Calculated properties

According to PET-OMat-S (machine-learned potential), ThCu<sub>2</sub> (P6/mmm, hexagonal) has a Hill-averaged shear modulus G<sub>H</sub> of 25.26 GPa, a VRH Young's modulus of 69.58 GPa, a single-crystal elastic constant C11 of 149.0 GPa, a single-crystal elastic constant C12 of 89.72 GPa, a single-crystal elastic constant C13 of 73.74 GPa and a single-crystal elastic constant C33 of 103.4 GPa.
At the MACE-MPA-0+D3(BJ) (machine-learned potential) level, InAlSb<sub>2</sub> (P-4m2, tetragonal) shows an atomic volume of 32 Å³ per atom.
At the GW (G0W0@PBE) level, W<sub>2</sub>Mo<sub>2</sub>S<sub>7</sub>Se (P3m1, trigonal) shows a calculated band-gap energy of 1.1 eV.
At the PBEsol level, NaIn (Pm-3m) shows an electronic DOS in a window of about ±0.2 eV centered on the Fermi energy of 0.518 states/eV per atom and an avg. Fermi velocity v<sub>F</sub> of 10.54 10⁵ m/s.
According to B3LYP, Ge2Sc2Te5 (P-3m1) (+1.5% uniaxial strain along [0001]) has a calculated band-gap energy of 1.5 eV.
According to PBEsol, Cs<sub>2</sub>SiF<sub>6</sub> (cesium fluorosilicate) (Fm-3m, cubic) (+2% strain along [111], no Poisson relaxation) has a calculated band-gap energy of 7.1 eV.
At the PBE level, Fe4V4Si7 (I4/mmm) shows an atomic volume of 12 Å³ per atom.
According to PBEsol, MgPb2TeO6 (Fm-3m) has a formation energy per atom of -1.5 eV per atom.
At the PET-MAD-S 1.6 (machine-learned potential) level, CdHgSeTe (P3m1, trigonal) (remark: without LO-TO splitting) shows a highest optical phonon frequency at Γ of 170 cm^-1.
At the PBEsol level, 2H-SiGe (-3.6% uniaxial strain parallel to [0001]) shows an energy relative to the unstrained structure of 16.86 meV per atom and a uniaxial stress (+ tensile, − compressive) of -7.048 GPa.
According to rVV10, Mo<sub>2</sub>S<sub>3</sub>Se (P3m1, trigonal) has a lowest zone-center optical phonon frequency (negative if imaginary) of 30.27 cm^-1.
At the PBEsol level, Ta<sub>3</sub>NbSe<sub>10</sub> (Pm, monoclinic) shows an atomic volume of 31 Å³ per atom.